First-principles data

Within ωB97M-V/SMD//B3LYP-D4, transition state no. 3 for the aqueous cleavage of the Ti-O bond in the Ti(OH)F2-OTi(OH)3 cluster model of TiO2 by H2O2 (O-O bond not cleaved) (3 further explicit waters, etchant at 1 mol/L, a path on which the metal first binds the new group; at this point: 2 H transfers) is found to have a Wiberg index of the scissile Ti–O bond to the leaving group of 1.2, an IAO atomic charge at the Ti centre of 1.52 e and a net atomic charge of the leaving O from IAO population analysis of -0.72 e. Within r²SCAN+rVV10, the band of the Si-H stretch of SiH bonded to three Si (4 modes per cell) at the reacting site before the step Si-H* + Hf(OMe)4 → Si-Hf(OMe)3* + MeOH on (2×1)-reconstructed Si(100) surface with each dimer atom capped by a single H (cell area 1.2 nm²) is found to have a lowest harmonic normal-mode frequency within the band of 2152 cm^-1, a highest harmonic frequency in the band of 2160 cm^-1, a harmonic vibrational frequency for an electric field normal to the surface of 2160 cm^-1 and a harmonic vibrational frequency (E ∥ surface) of 2154 cm^-1. Within HSE06 ΔSCF on r²SCAN+rVV10 geometries, a Cl atom (bonded to Ta, and to Si of the surface) of intact adsorbed TaCl5 on pristine Si0.5Ge0.5(100) with buckled dimers in a p(2×2) arrangement (surface concentration Γ = 0.82 nm⁻²) (remark: its lab check passed, but had no case like this; one random arrangement of the alloy; partly dissociated, with a bond stretched by over 18%) is found to have a Cl 2p3/2 core-level binding energy (CLBE, from the surface's pre-adsorption vacuum level, aligned to one measured peak) of 204.21 eV. The F(O)–K(Sn) center in alpha-SnO (charge 0, atom: O with 3 Sn at 2.13 to 2.15 Å and 1 K at 2.59 Å, 2.6 Å from the defect) was studied in HSE06 ΔSCF on r²SCAN geometries (remark: such values missed their lab check), where its O 1s core-level shift (CLS) referenced to the ideal bulk crystal equals -0.38 eV. Within r²SCAN+rVV10, the band of the bend of OH bonded to Ga and In (the highest in wavenumber of 4 such; one mode per cell) at the reacting site before the step O-H* + WF6 → O-WF5* + HF on OH-terminated amorphous InGaZnO4 (6.9 OH nm⁻²) (cell area 1.2 nm²) (remark: such values missed their lab check in r2SCAN+rVV10; one small patch, and a learned potential made the glass) is found to have a harmonic vibrational frequency of 1052 cm^-1 and a harmonic band position after H → D exchange of 778 cm^-1. a layer of atomic H on the Si/Ti-terminated Ti5Si3(0001) surface (10.4 H atoms/nm²) was studied in BEEF-vdW on rescaled rev-vdW-DF2 geometries (remark: the same calculation in rev-vdW-DF2 missed its lab check on pure metals), where its mean adsorption energy of H per atom, gas-phase ½ H2 reference, negative if exothermic equals -0.23 eV. An O atom (bonded to 1 In and 2 Ga; 3.76 Å from the defect) at interstitial H (charge -1; as a hydroxyl; nearest metals Zn at 2.4 Å, In at 2.5 Å, In at 2.5 Å, Ga at 2.7 Å and Ga at 2.7 Å) in amorphous In-Ga-Zn oxide (In:Ga:Zn = 2:3:1) was studied in HSE06 on r²SCAN geometries (remark: such values missed their lab check; a learned potential made the glass; metals trap two of the electrons, and in HSE06 such forms are almost never as stable as charge +1), where its oxygen-17 quadrupolar coupling C_Q equals 3.96 MHz. the dissociation of adsorbed RuCl4 into adsorbed RuCl3 and Cl on CO-precovered Ru(0001) (7.9 CO per nm²) (surface cell area 1.02 nm²) was studied in harmonic transition-state theory on r²SCAN+rVV10//rev-vdW-DF2 (remark: the same calculation in rev-vdW-DF2 missed its lab check on clean surfaces' barriers; may be too fast, as any rise to the separated fragments isn't counted; may be bound too weakly, as this method favours another spin), where its log10 k_fwd (s⁻¹) at 200 °C equals 8.6, its log10 k_fwd (s⁻¹) at 300 °C equals 9.4, its log10 k_fwd (s⁻¹) at 400 °C equals 10.0 and its log10 γ (reaction probability per gas-phase collision with the surface, no blocking by the layer, 300 °C) equals 0.0. Within r²SCAN+rVV10, a regular Zr-O bond near the interface of monoclinic ZrO2(001) on amorphous SiO2 (0.3 Å into the monoclinic ZrO2 from interface 1, total charge 0, reaction: Zr-O + H2 → Zr-H + H-O) (remark: one path at one site in one model; not checked against measurements) is found to have an Ea (forward) of 1.67 eV, a reverse activation energy of 0.51 eV and an energy of the final state relative to the initial state of 1.16 eV. Within r²SCAN with HSE06 band edges, a Re(Li) center in ferroelectric LiNbO3 [R3c, rhombohedral] (remark: a further charge may be stable) is found to have a max. stable charge state q of 6 e and a lowest stable defect charge state of 0.00 e. Within DFT (r2SCAN), Ti on Al's site in Ni2Al3 [P-3m1] (the lowest of the inequivalent sites) is found to have a partial charge on titanium from Bader analysis of 1.40 e, a μ(Ti) of 0 Bohr magnetons, a relaxation volume ΔV_rel of 3.1 Å^3, a closest Ti-Ni contact of 2.43 Å and a closest Ti-Al contact of 2.90 Å. Within DD-PBE0 on HSE06 geometries, a Ta(i) center in corundum (Al2O3) (charge -1, spin 1, about C1 symmetry, nucleus: O with 4 Al at 1.82 to 2.14 Å, 3.23 Å from the atom with the most spin) (remark: this charge is never the stable one; the ground state is unsure) is found to have an isotropic ¹⁷O hyperfine constant A_iso of -21.9 MHz, an axial component of the ¹⁷O hyperfine tensor, (A∥ − A_iso)/2 of -2.34 MHz, a quadrupolar coupling constant χ of oxygen-17 of 2.45 MHz and an atomic spin population (Voronoi partitioning) of 0.051 electrons. A Li(C) center in cubic diamond (C) (defect charge +1, total spin 1, approximate point group C3v) was studied in DD-PBE0 on HSE06 geometries (remark: may be spin-contaminated), where its summed spin population Σρ(C) equals 1.79 electrons and its summed spin population Σρ(Li) equals 0.21 electrons. An In atom (bonded to 6 O; 3.56 Å from the defect) at an O vacancy holding one H (charge -1; as H on metal; the missing O was bonded to 4 Zn; nearest metals Zn at 1.7 Å, Zn at 1.7 Å, Zn at 1.9 Å, Zn at 2.3 Å and Zn at 3.2 Å) in indium zinc oxide (amorphous, 1 In per 2 Zn) was studied in LAK on r²SCAN geometries (remark: such values missed their lab check, which had only other elements; a learned potential made the glass; it may ionize in a larger cell; metals trap two of the electrons, and in HSE06 such forms are almost never as stable as charge +1), where its nuclear quadrupole interaction constant C_Q(¹¹⁵In) equals 264 MHz. Within DFT (r2SCAN), the P(Ge)–Sn(Ge) center in Ge (most favourable atomic arrangement for each defect charge) is found to have a relaxation volume in charge state +1 with the Fermi level at the valence band maximum of 8.0 Å^3, a relaxation volume at charge +1, Fermi level at the bottom of the conduction band of 15.4 Å^3, a change in formation energy per unit tensile biaxial strain in the (001) plane for charge state +1 with the Fermi level at the valence band maximum of -46 meV/% and a formation energy strain slope, uniaxial tension ∥ [110], q = +1, EF − E_VBM = 0 of -23 meV/%. Within PBEsol on r²SCAN geometries, a single interstitial Li atom in a-Ta36Si14N50 (inserted into the largest voids, then relaxed, average over sites) (remark: the same calculation in r2SCAN missed its lab check; a learned potential made the glass; the glass settled further at some sites; an estimate, as the glass settled further at some sites; other atoms move most in some hops; single hops understate the barrier to diffusion) is found to have a solution energy at the transition state of the lowest-barrier hop (bulk Li reference) of 0.26 eV. Within DFT (r2SCAN), a Li(Ta) center in Ta4N5 [I4/m, tetragonal] (remark: not checked against measurements) is found to have a dissolution energy of Li with elemental bulk Li and Ta as reference states of -0.07 eV. An O atom (bonded to 1 In and 2 Ga at 1.83 to 2.08 Å) in amorphous In-Ga oxide (In:Ga = 1:2) (defect-free, quenched sample 4) was studied in HSE06 on r²SCAN geometries (remark: such values missed their lab check; a learned potential made the glass), where its oxygen-17 quadrupolar coupling C_Q equals 5.93 MHz. AlI2* + CuCl* -> AlClI2* + Cu* on Al/Cu-terminated η2 CuAl (001) (lattice parameters b < c < a) was studied in harmonic transition-state theory on RPBE//rev-vdW-DF2, where its log10 of the forward rate coefficient in s⁻¹ per surface site at 200 °C, for unit coverages of the reactants equals 8.9, its log10 of the forward rate coefficient in s⁻¹ per surface site at 300 °C, for unit coverages of the reactants equals 9.6, its log10 of the forward rate coefficient in s⁻¹ per surface site at 400 °C, for unit coverages of the reactants equals 10.0 and its log10 of the reverse rate coefficient in s⁻¹ per surface site at 300 °C, for unit coverages of the reacting species equals 10.3. Within r²SCAN on HSE06 geometries, the Si(N)–Si(N) center in β-Si3N4 (charge +1, spin 1/2, on the N site with 3 Si at a mean 1.73 Å and the N site with 3 Si at a mean 1.73 Å, about C3 symmetry, nucleus: N with 3 Si at 1.72 to 1.74 Å, 3.15 Å from the atom with the most spin, mean of 6 alike) (remark: this charge is never the stable one) is found to have a ¹⁴N nuclear quadrupole coupling constant of -2.02 MHz and an atomic spin population (Voronoi partitioning) of 0.017 electrons. Within DFT (r2SCAN), V on Ni's site in amorphous Ni55W45 (mean over sites) (remark: not checked against measurements; a learned potential made the glass) is found to have a substitution energy relative to bulk V and bulk Ni of -0.07 eV. A Cr(Si) center in sinoite (Si2N2O) (overall spin moment 3 μB when the defect charge is -3, 4 μB when it is -4) was studied in DFT (r2SCAN) (remark: one charge is never the lowest (negative U); the same atoms are lower as another defect; the spin is unsure; an unsure charge correction; one charge would lose its carrier to a band; such values missed their lab check), where its Franck–Condon relaxation energy in charge state -3 after a vertical transition from charge state -4 equals 0.79 eV, its S (q = -3, from the q = -4 geometry) equals 16, its effective phonon energy ħΩ in charge state -3, along the -3/-4 configuration coordinate equals 40 meV, its Franck–Condon relaxation energy in charge state -4 after a vertical transition from charge state -3 equals 0.78 eV, its S (q = -4, from the q = -3 geometry) equals 15 and its effective phonon energy ħΩ in charge state -4, along the -3/-4 configuration coordinate equals 39 meV. gaseous SbCl(NEt2) (name: chloro(diethylamido)antimony) was studied in ωB97M-V//ωB97X-D3(BJ) (remark: not checked against measurements), where its electron affinity E(optimized neutral) − E(optimized anion) equals 1.55 eV. Within r²SCAN+rVV10, a polar Pca2_1 ZrO2(111) slab between the (0001) faces of two ruthenium electrodes shorted together (6 cation planes thick, hcp Ru strained to fit the film, abrupt single-domain model, polarization counted from cubic fluorite, with 1/2 O removed for each outermost cation at its top interface, at the top electrode) (remark: this method missed its lab check; includes any change in the interface's bonding) is found to have a Φn(P away from electrode) − Φn(P toward electrode) of 0.01 eV and an effective screening length of the electrodes of 0.001 Å. Within B3LYP-D4/C-PCM with 12 explicit outer waters, aqueous [Hf(C2O4)(OH)(H2O)4]⁺ (pentagonal bipyramidal, singlet, ligand bound by 2 carboxyl O; ligand, in any protonation state: oxalate) is found to have a mean Hf–O_carboxyl distance of 2.178 Å, a mean Hf–O(hydroxido) bond length of 2.009 Å, an average Hf–Ow bond distance of 2.214 Å, a nHB donated to outer-shell waters of 9 and a number of hydrogen bonds donated to the solute by outer-shell water molecules of 3. Within DFT (r2SCAN), vanadium incorporated on the aluminum sublattice in ordered Ga0.25Al0.75P [P-43m, cubic] (alloy with an ordered atomic arrangement) is found to have a vanadium Bader net charge at a total defect charge of +1 of 1.38 e, a vanadium Bader net charge at a total defect charge of 0 of 1.32 e and a vanadium Bader net charge at a total defect charge of -1 of 1.19 e. H_i near the SiO2/Al0.25Ga0.75N interfaces (polar faces of Al0.25Ga0.75N) (3.6 Å into a-SiO2 from interface 2, N-face Al0.25Ga0.75N(000-1)/a-SiO2, bonded to 1 O for q = +1, to 1 Ga for q = -1, EF = VBM of Al0.25Ga0.75N, relative to H2 molecules) was studied in HISS (remark: one site in one model; not checked against measurements), where its E_form(q = +1) equals -3.59 eV. The N(P)–Si(Ga) center in GaP (most favourable atomic arrangement for each defect charge) was studied in hybrid DFT (HSE06) (remark: not checked against measurements), where its lowest principal elastic dipole moment at charge -1 and EF = Ev (positive sign: defect expands the lattice) equals -20.2 eV, its median eigenvalue of Pij for q = -1 and EF = Ev (positive = lattice expansion) equals -14.7 eV and its largest elastic dipole eigenvalue at charge -1, Fermi energy at the valence-band maximum (positive if the lattice expands) equals 2.3 eV. Within r²SCAN+rVV10, a neutral Sc atom on Al's site in AlN (000-1) surface, H-covered (3/4-monolayer H on the top-layer atoms, 1.00 nm² in-plane cell) (remark: its k-points omit Γ, so the gap may be too wide) is found to have an E_HOMO of the slab with Sc in the second atomic layer, referenced to the vacuum level of -4.04 eV, an E_LUMO − E_vac of the slab with Sc in atomic layer 2 of -0.68 eV, a highest occupied level of the slab (with Sc in the fourth atomic layer, relative to vacuum) of -3.88 eV and a lowest unoccupied level of the slab (with Sc in the fourth atomic layer, relative to vacuum) of -0.67 eV. Within rev-vdW-DF2, CHOH adsorbed on the Mo(321) surface with 2.4 preadsorbed Cp ligands per nm² (surface cell area 1.67 nm²) (remark: the layer has a lower arrangement that the search missed) is found to have a smallest bond length between C of the adsorbate and Mo of the surface of 2.14 Å, a smallest bond length between O of the adsorbate and Mo of the surface of 2.37 Å, a C–H bond length in the adsorbate of 1.13 Å, a C–O bond length in the adsorbate of 1.46 Å and an O–H bond length in the adsorbate of 1.00 Å. Within optB88-vdW//rev-vdW-DF2, the reaction CHCO* → CHC* + O* on Ir(100) (remark: the same calculation in rev-vdW-DF2 missed its lab check) is found to have a transition-state energy relative to the adsorbed reactant of 1.54 eV. An O atom (bonded to 1 In, 1 Ga and 1 Zn at 1.92 to 2.13 Å) in In-Ga-Zn oxide (amorphous, 2:1:3 metal atomic ratio) (pristine structure from quench run 5) was studied in DFT (r2SCAN) (remark: such values missed their lab check; a learned potential made the glass), where its oxygen-17 quadrupolar coupling C_Q equals 4.31 MHz and its EFG asymmetry parameter η equals 0.63.